Computed values

formula, space group, case, theory, remark, "theoretical strength in uniaxial strain, taken at the first true-stress peak [GPa]", nominal tensile strain at the stress maximum [%]
NbN, "Fm-3m, no. 225", "in uniaxial strain normal to (100), lateral lattice held", GGA-PBEsol, "not checked against measurements; in r2SCAN the structure is unstable, or nearly so, even before it's strained; earlier instabilities weren't tested", 36.5, 15